Calculated properties

| formula | symmetry | case | functional | remark | result |
|---|---|---|---|---|---|
| AgAuO2 | Pmmm | - | DFT (r2SCAN) | - | density of states within about 0.2 eV of the Fermi level 0.179 states/eV per atom; mean Fermi velocity 2.956 10⁵ m/s; Drude plasma energy (mean over directions) 1.698 eV; resistivity times mean free path, ρλ (mean over directions) 57.50 10⁻¹⁶ Ω m² |
| CoB | P63/mmc | on the lattice of IrB | MS2 | doubtful | density of states within about 0.2 eV of the Fermi level 0.381 states/eV per atom; mean Fermi velocity 2.599 10⁵ m/s; largest spin moment on one atom 0.150 μB |
| TiGe3 | I4/mmm, #139 | lattice parameters set to TiGa3 values | rev-vdW-DF2 | - | density of states within about 0.2 eV of the Fermi level 0.567 states/eV per atom; mean Fermi velocity 4.625 10⁵ m/s |
| Y4Al2O | I4/mmm | - | OFR2 | doubtful: the average over energy may be far from the value at the Fermi level itself, and can even change the other way | density of states within about 0.2 eV of the Fermi level 0.532 states/eV per atom |
| LaPtTe | P-6m2 | - | DFT (PBEsol) | - | density of states within about 0.2 eV of the Fermi level 0.736 states/eV per atom; mean Fermi velocity 3.626 10⁵ m/s; shear modulus (Hill average) 44.40 GPa; Young's modulus (Hill average) 115.6 GPa; elastic constant C11 190.1 GPa; elastic constant C12 106.8 GPa |
| InAl2Sn | Fm-3m, #225 | - | WC | doubtful | density of states within about 0.2 eV of the Fermi level 0.445 states/eV per atom; mean Fermi velocity 12.12 10⁵ m/s |
| Ir2Au | Fd-3m | - | DFT (PBEsol) | - | density of states within about 0.2 eV of the Fermi level 1.823 states/eV per atom; spin polarisation near the Fermi level -6.48 %; largest spin moment on one atom 0.176 μB; Drude plasma energy (mean over directions) 4.076 eV; resistivity times mean free path, ρλ (mean over directions) 8.239 10⁻¹⁶ Ω m² |
| TiAl3-type Pd3In | I4/mmm | - | SCAN | - | density of states within about 0.2 eV of the Fermi level 0.386 states/eV per atom; mean Fermi velocity 6.815 10⁵ m/s |
| Nb3Rh | Pm-3n | +1% uniaxial strain along [110], other dimensions held | r²SCAN+SOC | - | density of states within about 0.2 eV of the Fermi level 0.656 states/eV per atom; energy relative to the unstrained cell 1.722 meV/atom; uniaxial stress, positive in tension 3.214 GPa |
| PbSi3C3Sn | Pm, #6 | (001) plane strained biaxially by +2%, remaining dimensions unchanged | DFT (LDA) | - | density of states within about 0.2 eV of the Fermi level 0.264 states/eV per atom; energy relative to the unstrained cell 10.58 meV/atom; mean in-plane stress, positive in tension 5.396 GPa |
| GaAlNSb | R3m | - | DFT (r2SCAN) | - | density of states within about 0.2 eV of the Fermi level 0.197 states/eV per atom |
| ZnRh2In | Fm-3m, #225 | - | DFT (r2SCAN) | - | density of states within about 0.2 eV of the Fermi level 0.310 states/eV per atom |